DFT results

1. monoclinic hafnium(IV) oxide [P21/c], Fe in an interstitial position, charge +1, spin 3/2, about Ci symmetry, nucleus: O with 4 Hf at 2.16 to 2.26 Å, 3.11 Å from the atom with the most spin, mean of 2 alike: HSE06 hybrid DFT isotropic hyperfine parameter a for ¹⁷O 1.33 MHz, uniaxial hyperfine constant b of the oxygen-17 nucleus (A∥ = a + 2b) -0.17 MHz, Voronoi atomic spin population ρ -0.010 electrons, local p-channel spin population (PAW-sphere projection) -0.004 electrons